First-principles data

HF adsorbed on bare amorphous HfO2, coverage 0.84 per nm², intact by ωB97M-V//r2SCAN+rVV10 (remark: not checked against measurements; one small patch, and a learned potential made the glass; at best metastable, as a reacted form is lower in r2SCAN+rVV10) => adsorbate binding energy E_b (more negative = stronger binding) -0.79 eV
CCHCHC(O)CHC* + O* → CCHC(O)CHCC* + OH* on Mo(110) by harmonic transition-state theory on r2SCAN+rVV10//rev-vdW-DF2 (remark: the same calculation in rev-vdW-DF2 missed its lab check on barriers) => log10 of the forward rate coefficient in s⁻¹ per surface site at 200 °C, for unit coverages of the reactants -7.3, log10 of the forward rate coefficient in s⁻¹ per surface site at 300 °C, for unit coverages of the reactants -3.7, log10 of the forward rate coefficient in s⁻¹ per surface site at 400 °C, for unit coverages of the reactants -1.2, log10 k_b (s⁻¹ per site, unit coverages) at 300 °C 4.7
amorphous SiO₂ with 4.1 OH per 100 Å² of surface, reaction O-H* + Hf(MeCp)2Me(OMe) → O-Hf(MeCp)2(OMe)* + CH4 (Hf(MeCp)2Me(OMe) = methoxo(methyl)bis(methylcyclopentadienyl)hafnium) at a full inhibitor layer of butylphosphonic acid (bound by BuPO3H2 + OH* → PC4H10O3* + H2O; 3.4 per nm²), less one molecule per cell,, 1.45 nm² slab cell, gas phase at 10 Pa by transition-state theory on HSE06-D3(BJ)//r2SCAN+rVV10 (remark: not checked against measurements; a spectator ligand has slipped on or left its metal; one patch of a glass that a learned potential made; the slab has a lower form; with estimated vibrations) => log10 of the site-normalized net reaction rate in s⁻¹ at 150 °C, with competing channels neglected -10.3, log10 of the site-normalized net reaction rate in s⁻¹ at 250 °C, with competing channels neglected -9.1, log10 of the site-normalized net reaction rate in s⁻¹ at 350 °C, with competing channels neglected -8.2
Si(100)-(2×1), with one H on each dimer atom, then modified (added HCl: 2.5 per nm²), recoil ejection of H from the surface, kick along the outward normal to the H atom, which has 1 H-Si bond to the surface and lies 0.32 Å below the highest atom, 1.18 nm² cell at 0 K, one trajectory after a recoil of 4.171 eV by r2SCAN molecular dynamics => maximum restoring force F_max on H 2.88 eV/Å, hydrogen height increase Δh at peak force 0.97 Å, outgoing angle θ_out measured from the normal as the H gets clear of the surface 39 degrees, E_∥ of H as it clears the surface 0.14 eV, kinetic energy of the substrate when H clears the surface 0.09 eV, max. displacement in the slab as the H gets clear 0.15 Å
polar orthorhombic (Pca21) Hf₀.₅Zr₀.₅O₂ with Y on 3.12% of the cation sites and Ta on 3.12% of the cation sites, zero external stress, one Hf₁₅Zr₁₅YTaO₆₄ SQS supercell, one domain, index 1 for the long axis and 3 for the polar axis, pointing along P relative to fluorite by r2SCAN+rVV10 (remark: not checked against measurements) => piezoelectric strain coefficient d33 -2.4 pm/V, piezoelectric strain coefficient d31 -2.8 pm/V, piezoelectric strain coefficient d32 -2.3 pm/V, piezoelectric strain coefficient d15 -2.7 pm/V, piezoelectric strain coefficient d24 7.5 pm/V, film piezoelectric modulus d33,f under substrate clamping, along c -4.05 pm/V
β-carborundum, B in an interstitial position, at the global minimum of its migration energy profile by r²SCAN (remark: not checked against measurements) => diagonal component of the isotropic elastic dipole tensor, P_11 = P_22 = P_33 (charge state +3, E_F at VBM, positive for lattice expansion) 2.7 eV
gaseous Sn(NHMe)4⁺, doublet, cation of: tetrakis(methylamido)tin by ωB97X-D3(BJ) => length of the shortest bond between central Sn and ligand N 1.957 Å, maximum Sn–N distance (central atom to ligand) 2.211 Å, N-Sn-N bond angle (min.) 93 degrees, largest ∠N–Sn–N 126 degrees
copper in Fm3̄m, manganese as a solute on the (111) face, substitutional Mn in the topmost Cu layer midway between close-packed steps (type B, triangular microfacet), Mn–Mn spacing 7.6 Å in the step direction, unreconstructed vicinal (332) with 11.7 Å terraces by RPBE on rescaled PBEsol geometries => magnetic moment on the Mn atom 4.0 μB
gas-phase reaction Zr2Cl8 → 2 ZrCl4 by ωB97M-V//PBE0-D3(BJ) (remark: not checked against measurements) => enthalpy of dissociation at 298 K 42.4 kJ mol⁻¹
the gas-phase ion-pair formation e⁻ + WO2Me → W(O)Me⁺ + O⁻ + e⁻ by B2GP-PLYP-D3(BJ)//ωB97X-D3(BJ) (remark: not checked against measurements) => thermochemical threshold at 0 K 13.65 eV
bixbyite diindium trioxide, vacancy–H defect pair (V_{In}–Hᵢ), charge -1, spin 1/2, on the In site with 6 O at a mean 2.19 Å, about C1 symmetry, nucleus: O with 1 H at 2.05 Å and 3 In at 2.14 to 2.15 Å, 2.98 Å from the atom with the most spin by HSE (remark: this charge is never the stable one) => ¹⁷O HFC principal value A_ii (lowest in magnitude) -0.13 MHz, ¹⁷O A-tensor eigenvalue of intermediate magnitude 0.25 MHz, ¹⁷O principal hyperfine coupling constant (largest in magnitude) -13.6 MHz, core-polarization contribution to the ¹⁷O isotropic hyperfine coupling constant 3.58 MHz
ScAlGe in Cmcm, r2SCAN structure, axes a < c < b by LAK + Boltzmann transport with a constant mean free path (remark: the same calculation in r2SCAN missed its lab check; a component's sign depends on the scattering that is assumed) => 295 K ordinary Hall coeff. (low field, B along a, − for electrons, + for holes) 2.49 ×10⁻¹⁰ m³/C, ordinary Hall coefficient for B ∥ b and ω_cτ ≪ 1 at 295 K (R_H < 0 for electrons) -0.387 ×10⁻¹⁰ m³/C, ordinary weak-field Hall coefficient at 295 K with the field along the c axis (negative for electron-like carriers) 9.12 ×10⁻¹⁰ m³/C, direction-averaged ordinary low-field Hall coefficient R_H at 295 K (negative for electrons) 3.74 ×10⁻¹⁰ m³/C
cleavage of the TaO₂–F bond in gas-phase TaO₂F by CCSD(T)//ωB97X-D3(BJ) (remark: not checked against measurements) => BDE at 0 K 5.95 eV
reaction Ir(cod)(Cp)* → Ir(cyclo[CCHCHCHCH])(cod)* + H* on Ir(111), cod: 1,5-cyclooctadiene by harmonic transition-state theory on r2SCAN+rVV10//rev-vdW-DF2 (remark: the same calculation in rev-vdW-DF2 missed its lab check on barriers; the barrier may be too low, as DFT didn't follow the whole path) => base-10 logarithm of the forward reaction rate constant in s⁻¹ at 200 °C 13.0, base-10 logarithm of the forward reaction rate constant in s⁻¹ at 300 °C 12.9, base-10 logarithm of the forward reaction rate constant in s⁻¹ at 400 °C 12.9, log10 k_b (s⁻¹ per site, unit coverages) at 300 °C -14.2, common logarithm of the reaction probability per molecule striking the surface from the gas at 300 °C 0.0
amorphous porous organosilicate (SiCOH) with a 2:3 molar ratio of methyl groups to silicon (Si₂₇C₁₈O₄₅H₅₄ structural model), one triplet O2 molecule, most stable site in a single supercell, center 2.64 Å from the nearest unperturbed host atom, shortest guest–host distance d(O–H) = 2.70 Å by r2SCAN+rVV10 (remark: not checked against measurements; the glass is a bond-switching model; the search can miss sites where the gas takes an electron or reacts) => gas insertion energy E_ins (w.r.t. the free gas, negative for binding) -0.24 eV, E_sol(with ZPE) − E_sol(without ZPE) 0.02 eV
Mn at the (112̄2)[11̄00] symmetric tilt boundary in hexagonal close-packed Ru, 1.06 solute atoms/nm² by GGA-PBEsol (remark: the same calculation in r2SCAN missed its lab check; the functionals disagree on the sign) => most negative segregation energy among the sites, from the most stable site in bulk Ru (negative = attractive) 0.02 eV
H-terminated Si(100)-(2×1) (one H per dimer atom) vs. a-SiO₂ (4.1 OH/nm²), initial uptake of SiH2I2 with no inhibitor, precursor supplied at 10 Pa by transition-state theory on optB88-vdW//r2SCAN+rVV10 (no better than guessing on published processes) (remark: r2SCAN+rVV10 missed its lab check on sticking probabilities; first steps on ideal surfaces, not a film's selectivity; one patch of a glass that a learned potential made; the limits are for a further step that takes 1 s or no time; the slab has a lower form; this approach missed its lab check on selectivity; uptake on H-terminated Si is rough) => lower bound on log10 of the ratio of the uptake rate on H-terminated Si to that on SiO₂ at 250 °C -7.6, lower bound on log10 of the ratio of the uptake rate on H-terminated Si to that on SiO₂ at 400 °C -5.7, lower bound on log10 of the ratio of the uptake rate on H-terminated Si to that on SiO₂ at 550 °C -4.4, high end of the range of log10(rate of uptake on Si with H termination / rate on SiO₂) at 250 °C -5.6, high end of the range of log10(rate of uptake on Si with H termination / rate on SiO₂) at 400 °C -4.1, high end of the range of log10(rate of uptake on Si with H termination / rate on SiO₂) at 550 °C -3.1
Si dangling bond (backed by three C) with added SH near the interface of SiO2 on the polar faces of 4H-SiC, 0.8 Å deep in 4H-SiC, interface 1, Si-face (0001) 4H-SiC/SiO₂ by HISS (remark: one site in one model; one charge is only metastable; a lower structure may be missing; the passivant also bonds to other atoms; the same calculation in HSE06 missed its lab check) => +2/+1 trap level above the valence band edge of 4H-SiC -0.13 eV
La,Si-codoped t-HfO₂ (P42/nmc) with 6.25% La and 3.12% Si on the cation sublattice and 1.56% of O sites vacant for charge compensation, cell and ions relaxed to zero stress, single Hf₂₉La₂SiO₆₃ SQS cell by r2SCAN+rVV10 (remark: not checked against measurements; the tetragonal cell is distorted, and is tetragonal only on average; the cell is held, and may deform if free) => average ion-clamped dielectric constant ε_∞ 4.66
bare CoSi2(111), ending in a Si-Co-Si trilayer, surface Si atom (bonded to 3 Co and 3 Si, and to Cl of the adsorbate; 0.1 Å below the adsorbate-free surface's top heavy atom) beside reacted SiMeCl3 (split into CH3Cl2Si (on Co and Si) and Cl (on Co and Si)), coverage 0.91 per nm² by r2SCAN+rVV10 (remark: other products may be lower) => shortest Si–Co bond length 2.21 Å, max. Si-Co bond distance 2.33 Å, minimum bond distance r_min(Si–Si) 2.53 Å, d_max(Si–Si) 2.58 Å, Si–Cl bond length to the adsorbate 2.17 Å
Sb–Pt pair (neutral atoms, isolated), unrestricted formalism, lowest electronic state obtained by scalar-relativistic r2SCAN => ⟨S²⟩ at 0.4 Å 0.76, ⟨S²⟩ at 0.45 Å 0.75, ⟨S²⟩ at 0.5 Å 0.75, ⟨S²⟩ at 0.6 Å 1.76, ⟨S²⟩ at 0.7 Å 0.76, ⟨S²⟩ at 0.8 Å 0.75
amorphous Ga-Zn-O with Ga:Zn = 5:1, O atom (bonded to 3 Ga and 1 Zn; 3.26 Å from the defect) at interstitial H (charge -1; as H on metal; nearest metals Ga at 1.6 Å, Ga at 2.4 Å, Ga at 2.9 Å, Ga at 3.0 Å and Zn at 3.1 Å) by r²SCAN (remark: such values missed their lab check; a learned potential made the glass; usually not the lowest form at this charge; the sign means little, as η is near 1) => NQCC C_Q for ¹⁷O -1.24 MHz, asymmetry parameter of the nuclear quadrupole interaction 0.92
V_O centre in the near-interface region of Al₂O₃ on cation-terminated In₀.₅Ga₀.₅As(001), 4.5 Å into the amorphous Al2O3 from interface 2, the lower cation-terminated (001) face of In0.5Ga0.5As against Al2O3, at a site bonded to 3 Al by TASK (remark: one site in one model; shallow levels aren't counted; a lower structure may be missing) => sole stable charge state within the In₀.₅Ga₀.₅As band gap 2 e
NHCHCHNH adsorbed on Al/Ni-terminated NiAl(110) by rev-vdW-DF2 => shortest N–Al bond length between adsorbate and surface 1.93 Å, shortest N–Ni bond length between adsorbate and surface 1.99 Å, shortest C–Ni bond length between adsorbate and surface 2.03 Å, largest N-H bond length inside the adsorbate 1.03 Å, largest N-C bond length inside the adsorbate 1.44 Å, largest C-H bond length inside the adsorbate 1.10 Å
gaseous LaCp, name: (cyclopentadienyl)lanthanum by ωB97M-V without VV10//ωB97X-D3(BJ) (remark: not checked against measurements; a ground state's spin is unsure; spin-contaminated) => orientationally averaged static electronic polarizability 36.7 Å³
N_O-F complex near the a-Al₂O₃/a-InGaZnO₄ interface, 0.2 Å deep in a-InGaZnO₄, measured from interface 1 by HISS (remark: one site in one model; the glass itself may hold the carrier; includes a wider rearrangement of the stack; the same calculation in HSE06 missed its lab check) => (+1/-2) charge transition level above the a-InGaZnO₄ VBM 3.33 eV
orthorhombic Pca2_1 ZrO₂:Sc (6.25% of cation sites) with compensating vacancies on 1.56% and additional uncompensated vacancies on 1.56% of the O sites, σ = 0, Zr₃₀Sc₂O₆₂ SQS (one configuration), lowest path found for P reversal of 32 f.u., no constraint on the path by HSE06 on r2SCAN+rVV10 geometries (remark: not checked against measurements; a path that begins at a vacancy wasn't tried) => polarization switching barrier 34.6 meV per formula unit
a-InGaZnO (In:Ga:Zn = 3:1:2), O atom (bonded to 2 In and 1 Zn; to 2 In and 2 Zn without the defect; 2.47 Å from the defect) at interstitial H (charge +1; as a hydroxyl; nearest metals Zn at 2.5 Å, In at 2.5 Å, Zn at 2.7 Å, In at 2.8 Å and Ga at 3.5 Å) by r²SCAN (remark: such values missed their lab check; a learned potential made the glass; includes a lasting rearrangement of the glass) => NQCC C_Q for ¹⁷O 5.83 MHz, asymmetry parameter of the nuclear quadrupole interaction 0.08
gas-phase dissociation SnF4(SMe2)⁺ (in loosely held pieces) → SnF4 + Me2S⁺ by ωB97M-V//ωB97X-D3(BJ) (remark: not checked against measurements) => fragmentation energy at 0 K 0.27 eV
bare wurtzite ZnO(10-10), ordered monolayer of the thiol C18H38S (R-SH → RS* + H*, R = octadecyl, H* on a surface anion), 4.47 molecules per nm², 3 per cell by rev-vdW-DF2 (remark: not checked against measurements) => average reaction energy per adsorbate (uncoated surface and gas as reference, negative = favourable) -3.17 eV, reaction energy per unit area relative to the uncoated surface and gas-phase molecules (negative = favorable) -14.2 eV/nm²
N–Sb pair (neutral atoms, isolated), collision: head-on, energy: CM frame, electronic state: lowest found by scalar-relativistic PBE0 (remark: not checked against measurements) => classical turning point at 1000 eV 0.4524 Å, classical turning point at 3000 eV 0.2889 Å
amorphous Ta2O5 with 4.7 OH per nm², reaction O-H* + MoO2Cl2 → O-MoOCl2(OH)* at a full inhibitor layer of bis(dimethylamino)dimethylsilane (bound by SiMe2(NMe2)2 + H* → SiC4H12N* + C2H7N; 3.1 per nm²), less one molecule per cell,, 1.27 nm² cell by r2SCAN+rVV10 (remark: not checked against measurements; one patch of a glass that a learned potential made; other bonds change too; the slab has a lower form) => apparent activation energy relative to the separated reactants 0.03 eV, E_TS − E_IS, with the adsorbed state as initial state (IS) 0.49 eV, ΔE‡ shift of the TS level by the inhibitor (inhibited − uninhibited, best site on each) 1.68 eV, reaction energy from the separated reactants to the adsorbed products -0.82 eV